Simulation summary

1. rhombohedral Ni3PtCo2(0001) slab (R-3m), 12.4 Å film: HSE06 WF 4.40 eV
2. tetragonal SnY5Se4(100) slab (I4/m), 18.3 Å film: r2SCAN WF 2.81 eV
3. TiZr3Te8, Cl dopant on a Te site (ClTe) (next to 1 Ti and 2 Zr) in a sheet, 1 in 24: HSE06 WF 4.73 eV
4. monoclinic Ni2MnS6 (C2/m), two-dimensional (2D) nanosheet, 1 layer: LDA WF 5.87 eV
5. Co2Pt, (001) film, about 11 Å thick, with Rh for the outermost Co: HISS (remark: doubtful: the cells may be in different spin or electronic states, so their differences needn't come from the stated change) WF 5.05 eV
6. orthorhombic AlInBSb3(010) slab (Imm2), 6.2 Å film: HISS (remark: doubtful: this k-mesh is coarse for a metal) WF 4.74 eV
7. monoclinic Ni6CoFe3(010) slab (P2_1/m), 4.0 Å film: r2SCAN WF 4.94 eV
8. hexagonal RhMg2Si(11-20) slab (P6_3/mmc), 10.4 Å film: PBEsol WF 4.26 eV